DFT results

Ir (fcc) sigma-9 (114)[1-10] symmetric tilt boundary containing F, 1 solute atom per 1.25 nm² by RPBE (remark: the same calculation in r2SCAN missed its lab check) → minimum segregation energy over all sites, relative to a substitutional site in bulk Ir (negative if bound) -1.54 eV